First-principles data

OSZr (R$\bar{3}$m, No. 166) was studied in HSE06 with independent particles, at long wavelengths, where its HSE06 independent-particle birefringence in the long-wavelength limit equals 0.165 and its HSE06 independent-particle refractive index in the long-wavelength limit equals 2.33.
AgFeS$_2$ (I$\bar{4}$2d, No. 122) was studied in HSE06 with independent particles, at long wavelengths, where its HSE06 independent-particle birefringence in the long-wavelength limit equals 0.013 and its HSE06 independent-particle refractive index in the long-wavelength limit equals 2.74.